First-principles data

(CH₃)₃CNH₂ adsorbed on the Mo(110) surface precovered with 8.0 × 10^14 Cl atoms/cm², surface cell area 1.12 nm² by RPBE//rev-vdW-DF2 (remark: the same calculation in rev-vdW-DF2 missed its lab check on clean surfaces; the layer rearranges into a higher form than its reference, and a lower one may exist) → adsorption energy (negative if bound) 1.02 eV, change in adsorption energy from the clean surface (positive if weaker) 1.38 eV
HfCp(NMe2)3 adsorbed on bare wurtzite ZnO(10-10), not dissociated, surface concentration 0.54E14 cm-2 by RPBE-D3//r2SCAN+rVV10 (remark: not checked against measurements; partly dissociated, with a bond stretched by over 18%) → adsorption energy (negative if bound) -2.87 eV
(CH₃)₂NNH₂ on the (0001) surface of ruthenium precovered with 2.0 CH₂CHCHCH₂ species per nm², surface cell area 1.02 nm² by rev-vdW-DF2 (remark: this method missed its lab check on clean surfaces) → adsorption energy (negative if bound) -1.20 eV, change in adsorption energy from the clean surface (positive if weaker) 0.61 eV
MoO₂Cl₂ on the fully Ge–Cl terminated Ge(111) surface, not dissociated, surface concentration 0.80E14 cm-2 by ωB97M-V//r2SCAN+rVV10 (remark: not checked against measurements) → adsorption energy (negative if bound) -0.32 eV
Si3H8 adsorbed on Si-terminated C54-TiSi2(111) precovered with 10.3 CH3 per nm², 1.36 nm² cell by rev-vdW-DF2 (remark: this method missed its lab check on clean surfaces; the surface itself rearranges; it may split as it lands; the layer has a lower arrangement that the search missed; may include a further rebuilding of the surface) → adsorption energy (negative if bound) -0.46 eV
SiH₂I₂ on the GaN(0001) surface with 3/4 ML OH and 1/4 ML H₂O on the top Ga atoms, not dissociated, surface concentration 0.95E14 cm-2 by r2SCAN+rVV10 (remark: not checked against measurements; the slab has an unscreened polarization field; the surface is metastable, as it has a lower form; at best metastable, as a reacted form is lower in r2SCAN+rVV10; a bond of the surface opens) → adsorption energy (negative if bound) -0.84 eV
AlH₂(acac)* on Al-terminated Ni₂Al₃(10-11), acac: acetylacetonate by RPBE//rev-vdW-DF2 (remark: the same calculation in rev-vdW-DF2 missed its lab check; a bond is so stretched that an adsorbate may be little more than its pieces) → adsorption energy (negative if bound) -1.51 eV, formation energy (against Al(s), CH4(g), H2O(g) and H2(g)) 3.67 eV
AlH3(N(CH3)3) adsorbed on Ir(111) precovered with 3.1 acac per nm², 1.61 nm² cell, acac: acetylacetonate by optB88-vdW//rev-vdW-DF2 (remark: the same calculation in rev-vdW-DF2 missed its lab check on clean surfaces; a bond is so stretched that an adsorbate may be little more than its pieces; the layer rearranges into a higher form than its reference, and a lower one may exist; an adsorbed state may be short-lived; it may split as it lands; the layer has a lower arrangement that the search missed; the search may have missed a lower arrangement of the layer) → adsorption energy (negative if bound) -3.33 eV
OH adsorbed on bare Si(111), with adatoms and rest atoms (2×2), coverage 0.65 per nm², intact by RPBE-D3//r2SCAN+rVV10 (remark: the same calculation in r2SCAN+rVV10 missed its lab check; the gap nearly closes, so it's sensitive to the cell and method) → adsorption energy (negative if bound) -4.13 eV
Si2Cl6 adsorbed on Si-terminated PtSi(011) (axes b < a < c) precovered with 3.8 CH3 per nm², 1.58 nm² cell by optB88-vdW//rev-vdW-DF2 (remark: the same calculation in rev-vdW-DF2 missed its lab check on clean surfaces) → adsorption energy (negative if bound) -0.79 eV, change in adsorption energy from the clean surface (positive if weaker) -0.12 eV
CH3OH adsorbed on Rh(211) precovered with 1.7 acac per nm², 1.78 nm² cell, acac: acetylacetonate by optB88-vdW//rev-vdW-DF2 (remark: the same calculation in rev-vdW-DF2 missed its lab check on clean surfaces) → adsorption energy (negative if bound) -1.11 eV
Ni(EtCp)2 adsorbed on Ni/Si-terminated NiSi(111) precovered with 2.6 N(CH3)2 per nm², surface cell area 1.54 nm² by RPBE//rev-vdW-DF2 (remark: the same calculation in rev-vdW-DF2 missed its lab check on clean surfaces) → adsorption energy (negative if bound) 0.70 eV, change in adsorption energy from the clean surface (positive if weaker) 1.29 eV